Simulation summary

Formula, Symmetry, System, Functional, Result
V2RuSi, "P4122, tetragonal", spin-orbit: if heavy, linear response in r2SCAN, electron-phonon coupling strength 0.48
In3AlGeSiAs4, "Pmn21, orthorhombic", -, r2SCAN+rVV10, atomic volume 25.4 Å3/atom